HSE06 run on L-SbOF finished: formation energy per atom = -1.79 eV atom⁻¹
r²SCAN's bands with HSE06's correction to the gap (with spin-orbit coupling) run on cubic BSb, temperature: 300, carriers: electrons, doping: 19 finished: calculated Eg (with SOC) = 1.13 eV
Boltzmann equation in r²SCAN run on BeGaNS [Pca21] finished: proportion of κL due to wave-like phonon tunnelling at 300 K (Boltzmann equation, r2SCAN) = 0.29 %, κph anisotropy ratio (max/min, 300 K, r2SCAN-BTE) = 1.65, smallest principal value of the lattice thermal conductivity tensor at 300 K from the Boltzmann transport equation with r²SCAN = 33.74 W/(m·K), mean relative spectral width of the phonon modes at 300 K from Boltzmann transport theory at the r²SCAN level = 0.33 %, r2SCAN BTE lattice thermal conductivity at 300 K, averaged over x, y and z = 45.09 W/(m·K), r2SCAN orientationally averaged lattice thermal conductivity κ_lat for 20 nm grains at 300 K = 6.91 W/(m·K)
r2SCAN run on Pd5Al3 [Pbam] finished: calculated band gap = 0.00 eV